We ran r²SCAN on the Cs-Tl-Bi compound Cs₄TlBi₃ (space group Pmm2, orthorhombic) and found that its formation energy is -0.46 eV per atom. We ran r²SCANh on the strontium hafnium tin oxide Sr₄HfSn₅O₁₆ (space group Cm, monoclinic) and found that its formation energy is -2.42 eV per atom. When β-zinc molybdate is calculated with an optimally tuned hybrid (PBE-based), the tuned share of exact exchange at short range is 19.8 % and the spread of the Wannier function that it's tuned on is 1.14 Å². We ran r²SCAN on the (001) facet of strontium palladium selenide SrPd₅Se (space group P4/mmm, tetragonal) and found that its adsorption energy of H by r2SCAN is -0.85 eV, its adsorption energy of CO by r2SCAN is -1.691 eV and its adsorption energy of H less that of CO by r2SCAN is 0.84 eV. When AgHgSe (space group C2/m) is calculated with r²SCAN, the net magnetic moment is 0.00 μB per atom. When CuPt-ordered AlAs₂Ga (space group R3m, rhombohedral) is calculated with HSE, the computed least direct gap is 1.72 eV. We ran r²SCAN+rVV10 on the potassium calcium lead oxide K₂CaPbO₄ (space group P2/m, monoclinic) and found that its bulk modulus is 82 GPa. We ran an optimally tuned hybrid (PBE-based, with a spin-orbit correction) on the scandium molybdenum oxide ScMoO₄ (space group P1̄, triclinic) and found that its computed excess of the least direct gap over the band gap, by the optimally tuned hybrid is 0.02 eV. We ran r²SCAN on Lu2Mn12P7 (space group P-6) and found that its net magnetic moment is 0.00 μB per atom. When the magnesium niobium nitride Mg₂NbN₃ (space group Cmc2₁, orthorhombic) is calculated with r²SCAN, the flatness of the equilibrium shape is 1.27, the share of the equilibrium shape on its main form of face is 34 % and the mean surface energy of the equilibrium shape is 1.709 J/m². When the platinum nickel germanide Pt₂NiGe (space group I4/mmm, tetragonal) is calculated with r²SCAN, the computed band gap is 0.00 eV. When AgScSe2 (space group P-3m1) is calculated with HSE, the computed least direct gap is 2.21 eV and the computed band gap with spin-orbit coupling is 1.39 eV. When the (114) facet of Mn-Pd-Cu compound MnPd₃Cu₄ (space group Immm, orthorhombic) is calculated with r²SCAN, the adsorption energy of F by r2SCAN is -0.69 eV. We ran r²SCAN on the (331) surface of Co2NbGa (space group Fm-3m) and found that its surface energy is 2.64 J/m². We ran HSE06 without dispersion (on r²SCAN+U+rVV10's structures) on Ge₂I₆Mn (space group P3̄1m, trigonal) (scheme: MBD-FI, parts: layers) and found that its exfoliation energy in HSE06 without a dispersion term is -1.1 meV/Å². When the scandium hafnium antimonide Sc₃Hf₂Sb₃ (space group Pnma, orthorhombic) is calculated with r²SCAN+rVV10, the mean surface energy of the equilibrium shape is 1.381 J/m², the share of the equilibrium shape on its main form of face is 31 %, the flatness of the equilibrium shape is 1.01, the elongation of the equilibrium shape is 1.04, the sphericity of the equilibrium shape is 0.95 and the formation energy of a 5 nm particle is -0.595 eV per atom.